Computed values

rev-vdW-DF2 gives the elementary step CH3O* + * → CH3* + O* on Rh(211) a C-O separation at the saddle point for the dissociating bond of 1.88 Å, an absolute value of the transition-state imaginary frequency, frozen slab of 577 cm⁻¹, a transition-state net Bader charge of the adsorbate of -0.48 e and a ZPVE correction to the forward barrier height of -0.10 eV.
rev-vdW-DF2 gives CH2OH(ads) → CH2(ads) + OH(ads) on Al-terminated theta-CuAl2(001) a C-O separation at the saddle point for the dissociating bond of 2.16 Å, an absolute value of the transition-state imaginary frequency, frozen slab of 276 cm⁻¹, a transition-state net Bader charge of the adsorbate of -1.29 e and a ZPVE correction to the forward barrier height of -0.11 eV.
rev-vdW-DF2 gives the elementary step CNC(CH3)(O)NC* + * → CNC(CH3)NC* + O* on Ni(111) a C-O separation at the saddle point for the dissociating bond of 1.76 Å, an absolute value of the transition-state imaginary frequency, frozen slab of 314 cm⁻¹, a transition-state net Bader charge of the adsorbate of -1.36 e and a ZPVE correction to the forward barrier height of -0.01 eV.
rev-vdW-DF2 gives splitting of CH2OH* into CH2* + OH* on the mixed aluminum/iridium-terminated IrAl(110) surface a C-O separation at the saddle point for the dissociating bond of 2.05 Å, an absolute value of the transition-state imaginary frequency, frozen slab of 289 cm⁻¹, a transition-state net Bader charge of the adsorbate of -0.67 e and a ZPVE correction to the forward barrier height of -0.09 eV.
rev-vdW-DF2 gives the elementary step CH3O* + * → CH3* + O* on Ir(211) a C-O separation at the saddle point for the dissociating bond of 1.86 Å, an absolute value of the transition-state imaginary frequency, frozen slab of 626 cm⁻¹, a transition-state net Bader charge of the adsorbate of -0.45 e and a ZPVE correction to the forward barrier height of -0.10 eV.
rev-vdW-DF2 gives the reaction CH3C(O)2CHC(CH3)O* → acac* + O* on Cu(111) (acac: acetylacetonate) a C-O separation at the saddle point for the dissociating bond of 1.76 Å, an absolute value of the transition-state imaginary frequency, frozen slab of 364 cm⁻¹, a transition-state net Bader charge of the adsorbate of -1.67 e and a ZPVE correction to the forward barrier height of -0.04 eV.
rev-vdW-DF2 gives the elementary step HCO* + * → CH* + O* on Ru(0001) a C-O separation at the saddle point for the dissociating bond of 1.78 Å, an absolute value of the transition-state imaginary frequency, frozen slab of 584 cm⁻¹, a transition-state net Bader charge of the adsorbate of -0.95 e and a ZPVE correction to the forward barrier height of -0.06 eV.